Calculated properties

Compound  System  Method  Result
third intermediate (INT3) in the aqueous H3PO4 cleavage of the Si-N bond of SiF3-NHSi(CH3)3, a cluster model of SiCN  3 further explicit waters, etchant at 1 mol/L, associative path; at this point: adduct  ωB97M-V/SMD//B3LYP-D4  Si-N Wiberg bond order (bond to the leaving group) 0.48; intrinsic atomic orbital charge on the central Si 1.93 e; intrinsic atomic orbital charge on the leaving N -0.92 e
third intermediate in the aqueous cleavage of the Si-N bond of SiF2-NH in the ring SiF2NH(SiH2NH) (a cluster model of silicon nitride) by water (helped by H3PO4)  3 further explicit waters, etchant at 1 mol/L, associative path; at this point: adduct  ωB97M-V/SMD//B3LYP-D4  Si-N Wiberg bond order (bond to the leaving group) 0.66; intrinsic atomic orbital charge on the central Si 1.85 e; intrinsic atomic orbital charge on the leaving N -1.20 e
the first intermediate in the aqueous cleavage of the Si-N bond of Si(CH3)2(NH2)-NHSiH3 (a cluster model of SiCN) by H2F3⁻  3 further explicit waters, etchant at 1 mol/L, associative path; at this point: adduct  ωB97M-V/SMD//B3LYP-D4  Si-N Wiberg bond order (bond to the leaving group) 0.75; intrinsic atomic orbital charge on the central Si 1.63 e; intrinsic atomic orbital charge on the leaving N -1.16 e; Si-F Wiberg bond order (new bond) 0.45
the fourth intermediate in the aqueous cleavage of the Si-N bond of Si(NH2)2(OH)-NHSiH3 (a cluster model of silicon nitride) by HF  6 further explicit waters, etchant at 1 mol/L, associative path; at this point: adduct  ωB97M-V/SMD//B3LYP-D4  Si-N Wiberg bond order (bond to the leaving group) 0.62; intrinsic atomic orbital charge on the central Si 1.80 e; intrinsic atomic orbital charge on the leaving N -1.17 e; Si-F Wiberg bond order (new bond) 0.48